r²SCAN run on Ti2NbMo3N6 (R3), Zr substituting for Ti (site 1 of 2), 1 in 8 finished: substitutional energy = 0.66 eV
r²SCAN run on SbPbF7 (P-1), Sn substitutional on Pb (Sn_Pb), 1 out of 4 (remark: doubtful: it includes the strain energy of another functional's geometry) finished: substitutional energy = 0.70 eV
GGA-PBEsol run on Ge9Si5 (Cm), P substitutional on Si (P_Si) (site 2 of 5), 1 out of 15 finished: substitutional energy = 0.50 eV
GAM run on A15 Mo3Pt (Pm-3n), Al substituting for Pt, 1 in 8 finished: substitutional energy = -0.79 eV
r²SCAN run on titanium aluminum carbide 312 (P6_3/mmc), B substitutional on C (B_C), 1 out of 16 finished: substitutional energy = 1.55 eV
AM05 run on RhCoAl2 (Fm-3m), Fe substitutional on Co (Fe_Co), 1 out of 8 finished: substitutional energy = 0.23 eV
PET-MAD-S 1.6 (machine-learned potential) run on Hf3Rh2CuGaAl2 (Cm), Sn substitutional on Al (Sn_Al), 1 out of 6 finished: substitutional energy = 0.49 eV
GGA-PBEsol run on ordered Cd0.75Hg0.25Te (Amm2), Ag substitutional on Hg (Ag_Hg), 1 out of 4 (remark: doubtful) finished: substitutional energy = 0.59 eV
GGA-PBEsol run on Mg2NiO4 (Imma), Cu substitutional on Ni (Cu_Ni), 1 out of 4 finished: substitutional energy = 1.57 eV
r2SCAN+D3(BJ) run on Au5Ag4 (I4/mmm), Ga substitutional on Au (Ga_Au) (next to 4 Ag and 8 Au), 1 out of 15 (remark: doubtful) finished: substitutional energy = 0.06 eV
PET-MAD-S 1.6 (machine-learned potential) run on BaY2S3 (P-3m1), Ta substitutional on Y (Ta_Y), 1 out of 8 finished: substitutional energy = 3.76 eV
r2SCAN+rVV10 run on CrMnAl (I4mm), Fe substitutional on Cr (Fe_Cr), 1 out of 9 finished: substitutional energy = 0.30 eV
r2SCAN+SOC run on Zr2Pd9Ga (P4/mmm), Ta substitutional on Zr (Ta_Zr), 1 out of 4 (remark: doubtful: it includes the strain energy of another functional's geometry) finished: substitutional energy = 1.36 eV
GGA-PBEsol run on MgZn3Si2O8 (Imm2), Li substituting for Mg, 1 in 4 finished: substitutional energy = 2.45 eV
GGA-PBEsol run on BaPtGaSn2 (I4mm), Eu substituting for Ba, 1 in 5 finished: substitutional energy = 0.19 eV
AM05 run on SnZnS2, In substituting for Zn in a sheet, 1 in 8 finished: substitutional energy = 0.82 eV
HSE run on BaMoO3 (P6_3/mmc), Sc substitutional on Mo (Sc_Mo), 1 out of 8 (remark: doubtful: it includes the strain energy of another functional's geometry) finished: substitutional energy = -4.77 eV
PET-OMat-S (machine-learned potential) run on Pb4SnS3Se2 (Imm2), Bi substitutional on Pb (Bi_Pb) (site 4 of 4), 1 out of 12 finished: substitutional energy = 0.69 eV
GGA-PBEsol run on ordered Mg2.5Zn0.5In (C2/m), Sn substitutional on In (Sn_In), 1 out of 8 finished: substitutional energy = -0.09 eV
r²SCAN run on Bi2In2Sb2Te9, Sn substitutional on Bi (Sn_Bi) in a sheet, 1 out of 4 (remark: doubtful: it includes the strain energy of another functional's geometry) finished: substitutional energy = 0.24 eV
HSE run on Ba3W2O9 (R-3m), Sr substituting for Ba (site 1 of 2), 1 in 12 finished: substitutional energy = -0.05 eV
r2SCAN+rVV10 run on Sc3GaAl2N6 (P3m1), O substitutional on N (O_N) (site 6 of 6), 1 out of 18 (remark: doubtful: it includes the strain energy of another functional's geometry) finished: substitutional energy = -0.93 eV
r2SCAN+D3(BJ) run on PtPdSi (Pm), Ge substitutional on Si (Ge_Si) (site 3 of 3), 1 out of 12 (remark: doubtful: it includes the strain energy of another functional's geometry) finished: substitutional energy = 0.89 eV
optB88-vdW run on 3R-molybdenum disulfide, Y substitutional on Mo (Y_Mo), 1 out of 12 (remark: doubtful: it includes the strain energy of another functional's geometry) finished: substitutional energy = 0.23 eV